{"compound": "freestanding Hf0.5Zr0.5O2 membrane with (100) faces and 6 cation layers, derived from the antipolar orthorhombic Pbca polymorph", "system": "indexed on a 10.0 × 5.2 × 5.1 Å cell, Hf and Zr in alternate planes, with 2 × (O replaced by NH) on each face per 27 Å² cell", "method": "r²SCAN+rVV10", "remark": "not checked against measurements", "out-of-plane distance between metal-ion layers 1 and 2, numbered from each free surface and averaged over the two [Å]": 2.186, "out-of-plane distance between metal-ion layers 2 and 3, numbered from each free surface and averaged over the two [Å]": 2.691, "out-of-plane distance between metal-ion layers 3 and 4, numbered from each free surface and averaged over the two [Å]": 2.309}